First-principles data

tetragonal TaVSe<sub>5</sub> (tantalum vanadium selenide) (I4mm, no. 107) was studied in PBEsol, where its formation energy equals -0.17 eV per atom. Within HSE06@PBE, tetragonal ordered Ge<sub>0.5</sub>Sn<sub>0.5</sub>Br<sub>2</sub> (P4/nmm, no. 129) is found to have a computed smallest direct gap of 1.961 eV. wurtzite ZnS (from an initial WZ structure) was studied in rSCAN, where its computed band gap equals 2.77 eV. Experiment gives ZnS (P63mc) a band gap of 3.91 eV (2H, 2 K, gap at Gamma). Within PBEsol, GeTiO4 (P63mc) (on the lattice of GeSiO4) is found to have a computed smallest direct gap of 5.500 eV.